Simulation summary

compound	symmetry	method	lowest optical phonon at the zone centre (negative if imaginary) [cm⁻¹]
LiAg2SbSe4	P-42m	DFT-PBEsol	12.38
GaIn<sub>2</sub>La<sub>3</sub>	P-3m1, #164	DFT-HSE06	62.22